Within r2SCAN-D4//ωB97X-D3(BJ), the Zr(GeH3)Cl2 + Cl⁻ channel of DEA to gaseous Zr(GeH3)Cl3 (remark: not checked against measurements) is found to have a thermodynamic energy threshold E_thr at 0 K of 1.58 eV.

the gas-phase dissociative electron attachment e⁻ + TeH(vinyl) → Te(vinyl)⁻ + H was studied in r2SCAN-D4//ωB97X-D3(BJ) (remark: not checked against measurements), where its thermodynamic energy threshold E_thr at 0 K equals 0.69 eV.

dissociative electron attachment to gas-phase CrOF3 yielding CrOF2⁻ + F was studied in B2GP-PLYP-D3(BJ)//ωB97X-D3(BJ) (remark: not checked against measurements; the double hybrid and the other functionals disagree; spin-contaminated), where its thermodynamic energy threshold E_thr at 0 K equals 0.33 eV.

the gas-phase dissociative electron attachment e⁻ + AsCl2(NEtMe) → AsCl2⁻ + NEtMe was studied in B2GP-PLYP-D3(BJ)//ωB97X-D3(BJ) (remark: not checked against measurements; a ground state's spin is unsure), where its thermodynamic energy threshold E_thr at 0 K equals 0.89 eV.

Within B2GP-PLYP-D3(BJ)//ωB97X-D3(BJ), the VF + O⁻ channel of DEA to gaseous VOF (remark: not checked against measurements) is found to have a thermodynamic energy threshold E_thr at 0 K of 5.25 eV.

the gas-phase ion-pair formation e⁻ + CuCp(PMe3) → Cu(PMe3)⁺ + Cp⁻ + e⁻ was studied in B2GP-PLYP-D3(BJ)//ωB97X-D3(BJ) (remark: not checked against measurements), where its thermodynamic energy threshold E_thr at 0 K equals 7.15 eV.

Within ωB97M-V//ωB97X-D3(BJ), the gas-phase dissociative ionization e⁻ + SnH3Me → SnH2Me⁺ + H + 2 e⁻ (remark: not checked against measurements) is found to have a thermodynamic energy threshold E_thr at 0 K of 10.30 eV.

Within ωB97M-V//ωB97X-D3(BJ), the polar dissociation of an isolated IrFCl molecule to IrF⁺ and Cl⁻ by electron impact (remark: not checked against measurements) is found to have a thermodynamic energy threshold E_thr at 0 K of 9.81 eV.

the gas-phase dissociative ionization e⁻ + GeCl2(NCMe) → GeCl(NCMe) + Cl⁺ + 2 e⁻ (NCMe: acetonitrile) was studied in PBE0-D3(BJ)//ωB97X-D3(BJ) (remark: not checked against measurements), where its thermodynamic energy threshold E_thr at 0 K equals 16.94 eV.

the gas-phase dissociative electron attachment e⁻ + MoO2F → MoO2⁻ + F was studied in CCSD(T)//ωB97X-D3(BJ) (remark: not checked against measurements; some of this molecule's thresholds have a large triples correction), where its thermodynamic energy threshold E_thr at 0 K equals 3.84 eV.

the gas-phase dissociative electron attachment e⁻ + GeCl3(NHMe) → GeCl2(NHMe) + Cl⁻ was studied in B2GP-PLYP-D3(BJ)//ωB97X-D3(BJ) (remark: not checked against measurements), where its thermodynamic energy threshold E_thr at 0 K equals 0.30 eV.

Within B2GP-PLYP-D3(BJ)//ωB97X-D3(BJ), the reaction CrF4(g) + e⁻ → CrF3⁺(g) + F(g) + 2e⁻ (remark: not checked against measurements) is found to have a thermodynamic energy threshold E_thr at 0 K of 15.11 eV.